First-principles data

## Hf2ZrTaTi8 (space group C2/m)
AM05 results
calculated bandgap: 0.00 eV

## LaCo2PbSi (space group I4mm)
PBEsol results
calculated bandgap: 0.00 eV

## Au2Zn3 (space group R-3m)
HSE06 results
calculated bandgap: 0.00 eV

## Na2LiAgAu2C6 (space group C2)
HSE06 results
calculated bandgap: 3.04 eV

## CsK2Br3 (space group Immm)
PBEsol results
calculated bandgap: 4.25 eV

## WTiSn2S8 (space group C2/m)
PBEsol results
calculated bandgap: 0.00 eV

## B1 cadmium oxide, -1.6% isotropic strain within the (001) plane
r2SCAN results
remark: doubtful: the gap is so narrow that the bands may be crossed or inverted
calculated bandgap: 0.04 eV
experiment: CdO (Fm-3m): optical gap 2.29 eV (polycrystal, direct, Burstein-shifted, electron concentration 0.9 to 1.6e20 cm-3, photocurrent quantum yield spectra)

## W2S (space group P4/nmm), keeping the Nb2S lattice
HSE06+D3(BJ) results
calculated bandgap: 0.00 eV

## PtAu3 (space group C2/m), +2.4% biaxial strain in the (001) plane, other dimensions held
HISS+SOC results
calculated bandgap: 0.00 eV

## PbTe2 (space group I4/mcm)
sX-LDA results
calculated bandgap: 0.00 eV

## MgTiRhTl (space group F-43m)
DD-r2SCANH results
calculated bandgap: 0.70 eV

## Cu2SiO4 (space group I-42d), -0.8% biaxial strain in the (001) plane
r2SCAN+D4 results
calculated bandgap: 0.00 eV

## Cs2RbK3TeS2Se3 (space group P1)
HSE06 results
calculated bandgap: 1.87 eV

## Zr3S3SeTe2 (space group Cm), +3% biaxial strain in the (001) plane, other dimensions held
HSE06+D3(BJ) results
calculated bandgap: 0.79 eV

## Ti2Pt3Ga (space group P4/mmm)
HSE06 results
calculated bandgap: 0.00 eV

## Li3LaBi2 (space group P-3m1)
MS1 results
remark: doubtful: the gap is so narrow that the bands may be crossed or inverted
calculated bandgap: 0.11 eV